Simulation summary

low-cristobalite SiO2(101) (single-silanol coverage: 4.9 nm⁻²), band of the Si-O stretch of OH bonded to Si (mixed with the bend of OH bonded to Si; motion of the slab's own bonds; the higher in wavenumber of 2 such; 2 modes per cell) at the reacting site before the step O-H* + Hf(MeCp)2Me(OMe) → O-Hf(MeCp)2Me* + MeOH, 1.6 nm² cell by rev-vdW-DF2 (remark: such values missed their lab check in r2SCAN+rVV10) → ω_harm (intensity-weighted mean) 939 1/cm